[HSE06] UPdIn (P-62m, No. 189), Ni incorporated on the Pd sublattice (next to 6 In and 3 U), with 16.7% nickel: density of states within about 0.4 eV of the Fermi level = 0.458 states/eV per atom, spin polarisation near the Fermi level = 13.90 %, net spin moment of the cell = 13.99 μB, largest spin moment on one atom = 2.067 μB
[PBEsol] TaW3N4 (Pmm2, No. 25): density of states within about 0.4 eV of the Fermi level = 0.436 states/eV per atom
[r2SCAN+rVV10] SrNiSn2Ge (I4mm, No. 107), neutral Ni-on-Ge antisite, 25 atoms/cell: density of states within about 0.4 eV of the Fermi level = 0.405 states/eV per atom
[HSE06] Mg4Rh7As6 (Im-3m, No. 229), Cu incorporated on the Mg sublattice, on 1 of 8 sublattice sites: density of states within about 0.4 eV of the Fermi level = 0.252 states/eV per atom
[BEEF-vdW] RuRhAl12 (Amm2, No. 38): density of states within about 0.4 eV of the Fermi level = 0.320 states/eV per atom
[HSE06] ordered YMg0.5Zn11.5 (Cm, No. 8): density of states within about 0.4 eV of the Fermi level = 0.187 states/eV per atom
[TM] ZrMoZn4 (F-43m), Nb substituting for Mo, 1 in 4: density of states within about 0.4 eV of the Fermi level = 0.737 states/eV per atom
[HSE06] Pd7Au2 (P-31m, No. 162), neutral Pd-on-Au antisite, 27 atoms/cell: density of states within about 0.4 eV of the Fermi level = 1.085 states/eV per atom